DFT results

The (010) surface of GeSiO<sub>4</sub> (P2<sub>1</sub>/c, monoclinic) (film 8.7 angstroms in thickness) was studied in SevenNet-0+D3(BJ) (machine-learned potential), where its specific surface energy equals 1.29 J/m2. Within DFT-r2SCAN, the (10-11) surface of W6Cr7 (R-3m) (8.2 Å film) (remark: doubtful: it includes the strain energy of another functional's geometry) is found to have a specific surface energy of 3.62 J/m2. Within r2SCAN+rVV10, SrPdPt (Imma) (remark: doubtful: it includes the strain energy of another functional's geometry) is found to have a ΔH<sub>mix</sub> relative to SrPt<sub>2</sub> (Fd-3m) and SrPd<sub>2</sub> (Fd-3m) of -10.55 meV atom⁻¹. The (100) surface of ZrTiGe<sub>2</sub>Si<sub>2</sub> (C2, monoclinic) (film 4.4 angstroms in thickness) was studied in rSCAN, where its E<sub>vac</sub> − E<sub>F</sub> equals 4.14 eV. N at the O position (next to 4 Y) in LaYO<sub>3</sub> (P-3m1, trigonal) (N doping level: 16.7%) was studied in DFT-PBEsol, where its lattice parameter along the a axis equals 3.807 Å, its unit-cell parameter c equals 11.81 Å, its mean dopant-site bond length (CN = 4) equals 2.262 Å and its change in cell volume per atom equals 1.302 %. The (11-20) surface of Ga<sub>2</sub>AsSb (P3m1, trigonal) (film 10.6 angstroms in thickness) was studied in DFT-PBEsol, where its conduction band minimum below the vacuum level equals 4.14 eV. Within DFT-PBE, the (100) surface of LuRu<sub>2</sub>Si<sub>2</sub> (I4/mmm, tetragonal) (film 6.2 angstroms in thickness) is found to have an average nearest-neighbor distance of 2.498 Å, a film thickness t from the outermost nuclear positions of 4.216 Å and a minimum atomic pair distance r<sub>min</sub> of 2.327 Å. Within DFT-PBE, the (11-20) surface of MnFeTe<sub>2</sub> (P-3m1, trigonal) (film 4.1 angstroms in thickness) is found to have a total magnetic moment per atom of 1.98 μB/atom. Sc<sub>2</sub>GeSiO<sub>7</sub> (Cm, monoclinic) was studied in DFT-r2SCAN, where its average distance between Sc and its 6 nearest neighbours equals 2.128 Å. Within optB88-vdW, the (100) surface of TiMoN (Imma) (4.1 Å film) (remark: doubtful: it includes the strain energy of another functional's geometry) is found to have a specific surface energy of 2.17 J/m2. Within vdW-DF2, a 2D sheet of Cu<sub>2</sub>SO<sub>4</sub> (Fddd, orthorhombic) (2-layer) is found to have a cleaving energy of 0.63 J/m2. Zn at the Sb position (site 5 of 5) in BiSb<sub>5</sub>Se<sub>3</sub>Te<sub>6</sub> (P1, triclinic) (1 out of 10) was studied in PET-OMAD-S (machine-learned potential) (remark: doubtful: it includes the strain energy of another functional's geometry), where its substitution energy equals 0.01 eV. Within DFT-PBE, the (11-20) surface of AuGaAl (R-3m, rhombohedral) (film 4.3 angstroms in thickness) (remark: doubtful: it includes the strain energy of another functional's geometry) is found to have a specific surface energy of 0.87 J/m2. A slab model of the (111) surface of Cu (thickness t ≈ 10 Å) was studied in DFT-PBEsol, where its electronic DOS in a window of about ±0.2 eV centered on the Fermi energy equals 0.329 states/eV per atom. A neutral vacant Ti site in TiMoN<sub>2</sub> (P-6m2, hexagonal) (36-atom host supercell, chemical potentials taken from the elemental phases) was studied in DFT (LDA), where its formation energy equals 3.03 eV. La<sub>3</sub>Pt<sub>3</sub>In<sub>2</sub>Ga (Amm2, orthorhombic) was studied in DFT-r2SCAN, where its formation energy from the elements equals -1.12 eV atom⁻¹.